At the rev-vdW-DF2 level, cleavage of SiFCH3* into CH3* and SiF* on δ-Ni2Si(100) terminated by Ni (axis convention b < a < c) shows a C-Si distance in the transition state (breaking bond) of 2.57 Å, a magnitude of the transition state's imaginary frequency (rigid slab) of 82 cm-1, a net Bader charge on the adsorbate in the transition state of 0.25 e and a zero-point correction to the forward barrier of -0.04 eV.